DFT results

Calculations on the (0001) surface of Y2O3 (yttria) [No. 167] (slab thickness = 7.5 Å) with GGA-PBEsol yield an EA of 1.36 eV. When Y2O3 (Ia-3) is measured, the electron affinity is 1.84 eV.

With GGA-PBE, we obtain for the (010) surface of SnGeN2 [Ima2] (3.9 Å film) an EA of 3.93 eV.

With r²SCAN, we obtain for Ga5AlAs6(010) surface [No. 8] (slab thickness = 18.3 Å) an EA of 4.06 eV.

With r2SCAN+rVV10, we obtain for a sheet of ordered W0.5Mo0.5Se2 [No. 12] (layer count 1) an EA of 3.87 eV.

Calculations on GeSi2N4(010) surface [No. 11] (slab thickness = 4.4 Å) with GGA-PBE yield an EA of 5.06 eV.

With SCAN, we obtain for ordered Hg0.5Cd0.5Se0.5Te0.5(11-20) surface [No. 160] (slab thickness = 6.8 Å) an EA of 4.26 eV.

With GGA-PBE, we obtain for the (100) surface of PbSbO2Br [I4mm] (3.9 Å film) an EA of 3.10 eV.

With GGA-PBEsol, we obtain for anatase-type zirconium dioxide(001) surface (slab thickness = 10.7 Å) an EA of 2.82 eV. In experiments on ZrO2 (phase not stated), the electron affinity is 2.4 eV.